Simulation summary

Q: What does r²SCAN give for Br incorporated on the Te sublattice (Br<sub>Te</sub>) in La<sub>3</sub>RuTe (C2/m) (1 in 6) (remark: doubtful: the cells may differ in a second way, such as a distortion that only some of them made, so their differences needn't come from the stated change)?
A: The lattice constant a is 12.23 Å, the lattice constant b is 4.503 Å, the lattice constant c is 11.78 Å, the mean distance from the doped site to its 9 nearest neighbours is 3.575 Å and the change in volume per atom is 1.406 %.

Task: estimate the r²SCAN result for Rh incorporated on the W sublattice (Rh<sub>W</sub>) in WAl<sub>5</sub> (P6<sub>3</sub>22) (1 in 8).
Answer: lattice constant a 4.862 Å, lattice constant c 8.831 Å, mean distance from the doped site to its 12 nearest neighbours 2.775 Å and change in volume per atom -0.273 %

Q: What does r²SCAN give for beta-MgAgSb (P4/nmm)?
A: The lattice constant a is 4.394 Å, the lattice constant c is 6.898 Å, the density is 6.333 g/cm³, the mean distance to the nearest neighbour is 2.892 Å and the mean distance from Sb to its 9 nearest neighbours is 3.000 Å.

Q: What does r²SCAN give for Co<sub>5</sub>Ni (P-62m)?
A: The lattice constant a is 4.287 Å, the lattice constant c is 3.992 Å, the density is 9.235 g/cm³, the mean distance to the nearest neighbour is 2.454 Å and the shortest distance between two atoms is 2.454 Å.